According to r²SCAN, H interstitial near the o-Hf₀.₅Zr₀.₅O₂(100)/a-SiO₂ interface (1.8 Å inside a-SiO₂ from interface 1, coordinated by 1 O (q = +1) or 1 Si (q = -1)) (remark: one site in one model; a metastable level in HSE06; the H stays a proton, with its electrons on the stack's own atoms; its depth differs with its charge; the same calculation in HSE06 missed its lab check) has a (0/-1) charge transition level above the VBM of orthorhombic Hf₀.₅Zr₀.₅O₂ of 1.76 eV.

According to TASK, O interstitial near the o-Hf₀.₅Zr₀.₅O₂(100)/a-Al₂O₃ interface (0.6 Å into the orthorhombic Hf0.5Zr0.5O2 from interface 1, bonded to 1 Hf + 1 O + 1 Zr at charge 0, bonded to 2 Al + 1 Hf + 1 Zr at charge -2) (remark: one site in one model; a metastable level in HSE06; the defect moves or rebonds away from this site; the same calculation in HSE06 missed its lab check) has a (0/-1) charge transition level above the VBM of orthorhombic Hf₀.₅Zr₀.₅O₂ of 1.83 eV.